[v2-sregTM] SrN (#12): density of states within about 0.2 eV of the Fermi level = 0.515 states/eV per atom
[rVV10] Hf₂Zr₄MnSn₂ (#38): density of states within about 0.2 eV of the Fermi level = 1.011 states/eV per atom
[mBEEF] 3R-Nb₂CS₂, +1.6% [11-20] uniaxial strain, lateral dimensions fixed: density of states within about 0.2 eV of the Fermi level = 0.316 states/eV per atom
[PBEsol] CrV3P4 (Pm), -1% biaxial strain in the (001) plane (remark: doubtful: the average over energy may be far from the value at the Fermi level itself, and can even change the other way): density of states within about 0.2 eV of the Fermi level = 0.565 states/eV per atom
[LDA] Ni3P2 (P-4m2), +2% uniaxial strain along [100]: density of states within about 0.2 eV of the Fermi level = 0.743 states/eV per atom
[PBEsol] HgSe₂ (#225): density of states within about 0.2 eV of the Fermi level = 0.793 states/eV per atom, mean Fermi velocity = 6.457 10⁵ m/s
[r2SCAN] MgRhNiIn (#216): density of states within about 0.2 eV of the Fermi level = 0.533 states/eV per atom, mean Fermi velocity = 4.591 10⁵ m/s
[r2SCAN] V4CrCo3 (P4/mmm), +2% biaxial strain in the (001) plane (remark: doubtful): density of states within about 0.2 eV of the Fermi level = 0.667 states/eV per atom, spin polarisation near the Fermi level = 69.54 %, largest spin moment on one atom = 1.468 μB
[r2SCAN] MnAu2Ga (Fm-3m): density of states within about 0.2 eV of the Fermi level = 0.367 states/eV per atom, mean Fermi velocity = 9.217 10⁵ m/s, spin polarisation near the Fermi level = -23.57 %, elastic constant C11 = 117.5 GPa, elastic constant C12 = 120.0 GPa, elastic constant C44 = 35.95 GPa
[PBEsol] Sr₄Sn₃Si (#25), under uniaxial strain of -1.5% in the [001] direction: density of states within about 0.2 eV of the Fermi level = 0.431 states/eV per atom, energy relative to the unstrained cell = 1.377 meV/atom, uniaxial stress, positive in tension = -0.976 GPa
[r2SCAN] ZnRhH₆ (#148): density of states within about 0.2 eV of the Fermi level = 0.107 states/eV per atom
[PBEsol] CoPt₃ (#221), +1.5% [110] uniaxial strain, lateral dimensions fixed (remark: doubtful): density of states within about 0.2 eV of the Fermi level = 1.404 states/eV per atom, mean Fermi velocity = 3.257 10⁵ m/s, spin polarisation near the Fermi level = -40.86 %, energy relative to the unstrained cell = 4.032 meV/atom